formula, symmetry, system, method, remark, result
polar o-HfO₂ co-doped on the cation sublattice with Y (6.25%) and Ta (6.25%), -, "(001) epitaxial film, +2% biaxial strain, alloy modeled by one Hf₂₈Y₂Ta₂O₆₄ SQS", r2SCAN, not checked against measurements, calculated band gap (counting any defect levels) 4.28 eV
diamond cubic silicon, Fd3̄m, "B–Sn defect pair (B(Si)–Sn(Si)), charge -1, atom: Si with 3 Si at 2.34 to 2.35 Å and 1 Sn at 2.56 Å, 2.6 Å from the defect", HSE06 ΔSCF on r2SCAN geometries, such values missed their lab check; one k-point can split like atoms by about 0.3 eV; the frozen core may make Si's shifts 10 to 20% too large, core-level Si 2p binding-energy shift (relative to the perfect crystal) -0.49 eV
a shorted capacitor of polar (Pca21) Hf0.5Zr0.5O2 (001) between Ti-ended TiN(111) electrodes, -, "8 cation planes thick, ordered alloy, rock-salt TiN strained to fit the film, abrupt single-domain model, polarization counted from cubic fluorite, with 1/2 O added for each outermost cation at its top interface", TASK on r2SCAN+rVV10 geometries, "not checked against measurements; such voltages were far off in lab checks, mostly with the wrong sign", "built-in voltage (top electron barrier minus bottom, at zero displacement field) -0.22 V"
N-doped monoclinic Hf₀.₅Zr₀.₅O₂ (P21/c) with N on 6.25% of anion sites and charge-compensating vacancies on 3.12% of O sites, -, "stress-free, Hf₁₆Zr₁₆O₅₈N₄ SQS supercell, one configuration", r2SCAN+rVV10, -, mean Bader charge of Hf 2.70 e; mean Bader charge of Zr 2.64 e; mean Bader charge of O -1.35 e; mean Bader charge of N -1.74 e
silicon carbide (SiC), F4̄3m, "1/2[11̄0](111) slip, shuffle set, 2% biaxial compressive strain in the slip plane", r2SCAN, not checked against measurements, unstable stacking fault energy (also relaxed sideways) 3710 mJ/m²; fraction of the slip at the energy's maximum (also relaxed sideways) 0.5
"disordered RuO₂/Ru(0001) with 3.8 OH nm⁻², a stand-in for ruthenium's native oxide", -, "acetylacetone (enol) adsorbed, simulation cell cross-section 1.57 nm²", transition-state theory on rev-vdW-DF2//r2SCAN+rVV10, not checked against measurements; its electronic state is in doubt; one patch of a glass that a learned potential made, Arrhenius activation energy of molecular desorption (250 °C) 0.86 eV; log10 of the rate constant of molecular desorption in s⁻¹ (150 °C) 8.6; log10 of the rate constant of molecular desorption in s⁻¹ (250 °C) 10.5; log10 of the rate constant of molecular desorption in s⁻¹ (350 °C) 11.9; log10 of the rate constant of molecular desorption in s⁻¹ (450 °C) 12.8
a-In–Ga–Zn–O with cation ratio In:Ga:Zn = 4:2:3, -, "Zn atom (bonded to 5 O at 1.90 to 2.46 Å), pristine, quenched model 5", r2SCAN with semicore states, such values missed their lab check; a learned potential made the glass, quadrupole coupling C_Q of ⁶⁷Zn -25.2 MHz
clean TiN(100) surface, -, "surface Ti atom (bonded to 5 N, and to O of the adsorbate; level with the adsorbate-free surface's top heavy atom; one of 2 alike) beside reacted tBuCOOH (split into C5H9O2 (on Ti) and H (on Ti)), 0.86 nm⁻² coverage", r2SCAN+rVV10, other products may be lower, shortest bond length Ti-N 2.12 Å; longest bond length Ti-N 2.13 Å; bond length Ti-O (to the adsorbate) 2.06 Å
TiO₂ (rutile), -, "(101) film at -3% biaxial strain, space group P21/c, the ideal rutile cell's axes", PBEsol, the same calculation in PBEsol on the r2SCAN+rVV10 structure missed its lab check, optical permittivity along a 7.62; optical permittivity along b 7.48; optical permittivity along c 8.69
Cu interstitial in a-Si₂N₂O, -, "charge state q = +2, lowest-energy site per supercell, averaged over supercells", r2SCAN, this method missed its lab check; a learned potential made the glass; the guest binds to a flaw of the glass in some cells, distance from Cu to its nearest atom 1.94 Å
gas-phase ion-pair formation e⁻ + SiF(OMe)3 → Si(OMe)3⁺ + F⁻ + e⁻, -, -, PBE0-D3(BJ)//ωB97X-D3(BJ), not checked against measurements, thermochemical threshold energy at 0 K 9.74 eV
dissociation of SeO₂Cl⁻ into SeOCl and O⁻ in the gas phase, -, -, ωB97M-V//ωB97X-D3(BJ), not checked against measurements, dissociation energy at 0 K 5.34 eV
gaseous Co(acac)⁺, -, "quartet, cation of: (acetylacetonato)cobalt", ωB97X-D3(BJ), -, zero-point energy 3.089 eV
amorphous InGaZnO4 of low density (5.53 g/cm³), -, "O atom (bonded to 1 In, 1 Ga and 1 Zn; 2.88 Å from the defect) at an O vacancy holding two H (charge +2; as one H on metal and a hydroxyl; the missing O was bonded to 1 In and 2 Ga; nearest metals Ga at 1.7 Å, In at 2.2 Å, Ga at 2.5 Å, Zn at 3.0 Å and Ga at 3.5 Å)", r2SCAN, such values missed their lab check; a learned potential made the glass, quadrupole coupling C_Q of ¹⁷O -4.40 MHz; field-gradient asymmetry η 0.69
the gas-phase addition Nb((CH3)3CN)(N(CH3)2)3 + HCl → Nb((CH3)3CNH)(N(CH3)2)3Cl, -, -, transition-state theory with Eckart tunneling on PW6B95-D3(BJ)//ωB97X-D3(BJ), "not checked against measurements; overstated, as the saddle lies below the reactants; may be far slower at low pressure", "log10 of the rate constant in cm³ molecule⁻¹ s⁻¹ (100 °C, high-pressure limit) -9.5; log10 of the rate constant in cm³ molecule⁻¹ s⁻¹ (200 °C, high-pressure limit) -10.0; log10 of the rate constant in cm³ molecule⁻¹ s⁻¹ (300 °C, high-pressure limit) -10.5; log10 of the rate constant in cm³ molecule⁻¹ s⁻¹ (400 °C, high-pressure limit) -10.9"
gaseous Pd(CO)4, -, name: tetracarbonylpalladium, ωB97X-D3(BJ), -, Hirshfeld charge on the Pd atom 0.41 e; Hirshfeld charge on each carbonyl ligand -0.10 e